First-principles data

Compound  System  Theory  Remark  Result
pristine Ta(110)  ordered monolayer of the phosphonic acid C12H27O3P (R-PO(OH)2 → RPO3H* + ½ H2, R = dodecyl), 5.21 molecules per nm², 2 per cell  rev-vdW-DF2  -  number of gauche dihedrals in the tail chains 0 per cell; average number of bonds between adsorbate and surface, N$_b$ 2.5 per molecule; average distance from the adsorbate's O to the surface Ta atoms it is bonded to 2.22 Å
pristine Ru(0001)  surface Ru atom (bonded to 9 Ru, and to 2 C of the adsorbate; 0.2 Å above the adsorbate-free surface's top heavy atom) beside intact adsorbed CoCp(CO)2, coverage 0.99 per nm²  r²SCAN+rVV10  at best metastable, as a reacted form is lower  shortest Ru–Ru bond 2.70 Å; maximum bond distance r$_{max}$(Ru–Ru) 2.78 Å; interatomic distance of the Ru-C bond (substrate to adsorbate) 2.14 Å
surface-bound C$_6$H$_6$ on the (110) facet of tungsten  1.78 nm² cell  r²SCAN+rVV10//rev-vdW-DF2  not checked against measurements; a forced packing, past saturation  average binding energy per adsorbate at 3.9 per nm², with negative meaning bound -1.35 eV
gaseous Ru(EtCp)Et(CO)2⁻  doublet, anion of: dicarbonyl(ethyl)(ethylcyclopentadienyl)ruthenium  ωB97X-D3(BJ)  -  Ru Hirshfeld charge 0.32 e; Hirshfeld partial charge on the C5H4Et ligand -0.42 e; Hirshfeld partial charge on the ethyl (Et) ligand -0.29 e; least positive Hirshfeld partial charge among the CO ligands -0.35 e; most positive Hirshfeld charge on a single CO ligand -0.25 e; Hirshfeld ρ$_s$(Ru) 0.32